Crystal & Space group & System & Functional & Remark & Result \\
\hline
amorphous mixed oxide of indium, gallium and zinc in the atomic proportions 2:1:1 & - & O atom (bonded to 3 In and 1 Ga at 1.89 to 2.24 Å), defect-free, quenched sample 5 & r2SCAN with semicore states & such values missed their lab check; a learned potential made the glass & ¹⁷O QCC (C_Q) -3.31 MHz \\
subsurface interstitial O under the Cu(111) surface & - & the most weakly bound atom of an adsorbed layer of 5.9 O atoms/nm² (3 per cell), with the others left on the surface, most stable site up to 2.15 Å deep & RPBE on rescaled rev-vdW-DF2 geometries & the same calculation in rev-vdW-DF2 missed its lab check on pure metals; a host atom moved far off its site & energy referenced to oxygen adsorbed on the surface 0.97 eV \\
perovskite SrHfO3 with 1 Mg for Hf and 2 La for Sr in 8 formula units & - & lowest arrangement found, stress-free, space group P1, pseudocubic axes a ≤ b ≤ c, single domain at 0 K and fixed strain & PBEsol & the same calculation in r2SCAN+rVV10 missed its lab check & minimum eigenvalue of the total (electronic + ionic) dielectric tensor 27.3; second-largest eigenvalue of the total (electronic + ionic) dielectric tensor 27.5; largest eigenvalue of the static dielectric tensor 30.8 \\
the 180° domain wall on (31-40) in wurtzite CdSe & - & an IDB* with a kink every 3½ cells, whose step moves those kinks, at +3% biaxial strain across the polar axis & r2SCAN+rVV10 & not checked against measurements; small changes of the gap are unreliable & calculated band gap (of a single domain, on the supercell's k-mesh) 0.96 eV; calculated band gap (with the walls, on the supercell's k-mesh) 0.96 eV; valence-band edge shift with respect to the single domain 0.02 eV; conduction-band edge shift relative to a single domain 0.02 eV \\
Pca2₁ HfO$_{2}$ with 6.25% Al on cation sites, compensated by vacancies on 1.56% of O sites & - & (001) film at +1% biaxial strain, one quasi-random Hf30Al2O63 cell, lowest unconstrained path found for polarization reversal in 32 formula units & r2SCAN+rVV10 & not checked against measurements & ΔE$_{sw}$ (switching barrier) 40.7 meV per formula unit \\
polar o-phase (Pca21) Hf$_{0.5}$Zr$_{0.5}$O$_{2}$ (011) film with 8 layers of metal ions and vacuum on both sides & - & polar axis c, Hf and Zr in alternate planes, with 3 H2O taken up on each face per 37 Å² cell & r2SCAN on r2SCAN+rVV10 geometries & not checked against measurements; includes the effect of the field from its faces' net charge & slab energy in excess of the bulk crystal and free H$_{2}$O at 0 K, divided by the total area of both surfaces -0.010 J/m2; E − E$_{ref}$ (ref.: bulk monoclinic P21/c with isolated H$_{2}$O at 0 K) 51.7 meV per cation \\
scandium-doped TiO$_{2}$ anatase (2 Sc in place of titanium and 1 vacant oxygen site in 12 formula units) & - & lowest arrangement found, stress-free, space group P1, the ideal anatase cell's axes a ≤ b & PBEsol & not checked against measurements; the cell is polar, so this may be a frozen ferroelectric's response; includes local shifts around the defects & P$_{ion}$ (formal charges) 4.3 μC/cm2 \\
BN & F-43m & Cu on B's site, in its lowest form at each charge & r²SCAN & not checked against measurements & ΔV$_{rel}$ (q = -2, E$_{F}$ = E$_{V}$) 10.2 Å³; defect relaxation volume in charge state -2 at E$_{F}$ = E$_{CBM}$ 9.2 Å³; gradient of formation energy against tensile biaxial strain, (001) plane, charge -2, p-type limit (E$_{F}$ at VBM) -394 meV/%; linear coefficient of E$_{f}$(ε) for uniaxial stress in the [110] direction, ε > 0 in tension, charge state -2, ε$_{F}$ at the VBM -198 meV/% \\
gas-phase ion-pair formation e⁻ + GaCl2(SMe) → GaCl2⁻ + SMe⁺ + e⁻ & - & - & ωB97M-V//ωB97X-D3(BJ) & not checked against measurements & E$_{th}$ (thermochemical, 0 K) 9.32 eV \\
amorphous mixed oxide of indium, gallium and zinc in the atomic proportions 5:1:6 & - & O atom (bonded to 1 In and 3 Zn; 3.87 Å from the defect) at an O vacancy holding two H (charge +2; as one H on metal and a hydroxyl; the missing O was bonded to 2 In and 1 Ga; nearest metals Ga at 1.7 Å, In at 2.1 Å, Zn at 3.2 Å, In at 3.3 Å and Zn at 3.4 Å) & HSE06 on r2SCAN geometries & such values missed their lab check; a learned potential made the glass & ¹⁷O QCC (C_Q) 3.19 MHz \\
OH-terminated amorphous HfO$_{2}$ (6.7 OH nm⁻²) & - & reaction O-H* + Hf(NMe2)4 → O-Hf(NMe2)3* + HNMe2 (Hf(NMe2)4 = tetrakis(dimethylamido)hafnium) at a full inhibitor layer of 3-hexyne (bound by hexyne + H* → C6H11*; 2.5 per nm²), 1.19 nm² cell & r2SCAN+rVV10 & a surface atom is drawn up, over an unknown barrier; an unconfirmed saddle; one patch of a glass that a learned potential made & Bader charge of the reacting O atom at the transition state -1.32 e; Bader charge of the reacting H atom at the transition state 0.58 e; Bader charge of the reacting Hf atom at the transition state 2.47 e; Bader charge of the reacting N atom at the transition state -1.25 e \\
alpha-Al$_{2}$O$_{3}$ & R-3c & N$_{O}$–C$_{O}$ pair, charge +1, spin 1, about C1 symmetry, nucleus: Al with 4 O at 1.75 to 2.18 Å, 1 N at 1.90 Å and 1 C at 2.02 Å, 2.02 Å from the atom with the most spin & r2SCAN on HSE06 geometries & the ground state is unsure; the isotropic part lacks core polarization & ²⁷Al isotropic hyperfine coupling constant -17.5 MHz; axial part b of the aluminum-27 hyperfine interaction (A∥ = A$_{iso}$ + 2b) 3.91 MHz \\